First-principles data

According to r2SCAN, CsCl-type PtSc has a mean Bader charge (Sc) of 1.69 e and a mean Bader charge (Pt) of -1.69 e.
At the r2SCAN level, Mg7Sr6 [R-3m, #166] shows a mean Bader charge (Sr) of 0.89 e and a mean Bader charge (Mg) of -0.76 e.
At the r2SCAN level, S4Sc3Y [Cmmm, #65] shows a mean Bader charge (Y) of 1.74 e, a mean Bader charge (Sc) of 1.62 e and a mean Bader charge (S) of -1.65 e.
According to r2SCAN+U, CoF6Na2Ni [P21/c, #14] has a mean Bader charge (Na) of 0.91 e, a mean Bader charge (Ni) of 1.48 e, a mean Bader charge (Co) of 1.54 e and a mean Bader charge (F) of -0.81 e.